gas-phase reaction WOCl4 → WOCl3 + Cl by a collision-limit estimate on ωB97M(2)//PBE0-D3(BJ) with Lindemann falloff (remark: not checked against measurements) → log10 of an upper bound on the rate constant in s⁻¹ (300 °C, in 100 Pa of N2) -8.5
gas-phase reaction Rh(CH2CHCHCH2)Cp → Rh(CH2CHCHCH2) + Cp by a collision-limit estimate on ωB97M(2)//PBE0-D3(BJ) with Lindemann falloff (remark: not checked against measurements; far from the other functionals) → log10 of an upper bound on the rate constant in s⁻¹ (300 °C, in 100 Pa of N2) -22.3